r2SCAN run on calcium beryllium germanide CaBe2Ge2 (space group P4/nmm, no. 129) finished: calculated bandgap energy = 0.00 eV
r2SCAN+rVV10 run on α-beryllium sulphate, temperature: 300 finished: κL along the highest-κ direction at room temperature (r2SCAN, BTE) = 20.15 W/(m·K), average LTC at room temperature excluding isotope scattering, from r2SCAN Boltzmann transport calculations = 19.35 W/(m·K), fractional four-phonon contribution to the inverse lifetime of heat-carrying phonons at room temperature from Boltzmann transport theory at the r2SCAN level = 22.1 %, phonon mean-free-path at a normalised accumulated thermal conductivity of 0.5 at room temperature (Peierls–Boltzmann equation, r²SCAN) = 26.2 nm, lattice thermal conductivity along the a axis at room temperature from the Boltzmann transport equation with r2SCAN = 20.15 W/(m·K), b-axis lattice thermal conductivity at room temperature from the Boltzmann transport equation with r2SCAN = 20.15 W/(m·K)
r2SCAN run on LaP (lanthanum phosphide) (space group P63/mmc, no. 194) finished: heat of formation = -1.79 eV/atom; vs measured: LaP (NaCl type, Fm-3m): formation enthalpy = -72.2 kcal/mol
r2SCAN run on RbLi2I2Br (space group Imm2) finished: net magnetization = 0.00 μ_B/atom